Simulation summary

reconstructed OH-terminated amorphous Al2O3 surface with 3.6 HCl/nm² added, recoil ejection of AlCl(OH2) from the surface, kick along the outward normal to the group AlCl(OH2) as a whole, which has 3 Al-O bonds to the surface and whose Al lies 1.47 Å below the highest atom, 1.11 nm² cell at 0 K, one trajectory after a recoil of 10.38 eV, the departing fragment being the kicked atoms with any ligands that hung on them, less any that have broken away by r2SCAN molecular dynamics (remark: may be off, as the trajectory didn't conserve energy well; a learned potential made the glass) → fragment rise at 10.3 fs 0.50 angstrom, fragment rise at 22.3 fs 1.03 angstrom, fragment rise at 35.8 fs 1.54 angstrom, fragment rise at 52.3 fs 2.03 angstrom, fragment rise at 71.8 fs 2.51 angstrom, fragment rise at 100.3 fs 3.01 angstrom
initially bare monoclinic HfO2(-111), then modified (O replaced by 2 Cl: 3.1 per nm²), recoil ejection of Hf from the surface, kick along the outward normal to the Hf atom, which has 5 Hf-O and 1 Hf-Cl bonds to the surface and lies 2.63 Å below the highest atom, 1.31 nm² cell at 0 K, one trajectory after a recoil of 22.56 eV, the departing fragment being the kicked atoms with any ligands that hung on them, less any that have broken away by r2SCAN molecular dynamics (remark: may be off, as the trajectory didn't conserve energy well) → fragment rise at 456.04 fs 6.51 angstrom
Si(111), with one H on each top Si atom, then modified (H replaced by Br: 5.2 per nm²), recoil ejection of SiBr from the surface, kick along the outward normal to the group SiBr as a whole, which has 3 Si-Si bonds to the surface and whose Si lies 2.23 Å below the highest atom, 1.15 nm² cell at 0 K, one trajectory after a recoil of 16.42 eV, the departing fragment being the kicked atoms with any ligands that hung on them, less any that have broken away by r2SCAN molecular dynamics → fragment rise at 82.49 fs 3.56 angstrom, fragment rise at 95.69 fs 4.00 angstrom